At the RPBE + a Boltzmann size-effect model level, AlB2-type ScB2 (Fuchs–Sondheimer p = 0, no grain-boundary scattering, averaged over orientations) (remark: not checked against measurements; its bulk resistivity comes from a calculation that missed its lab check) shows an electrical resistivity at T = 295 K for a square cross-section interconnect line with 5 nm width of 28.5 uOhm cm, an electrical resistivity at T = 295 K for a square cross-section interconnect line with 10 nm width of 18.4 uOhm cm, an electrical resistivity at T = 295 K for a square cross-section interconnect line with 20 nm width of 13.3 uOhm cm and an electrical resistivity at T = 295 K for a square cross-section interconnect line with 50 nm width of 10.2 uOhm cm.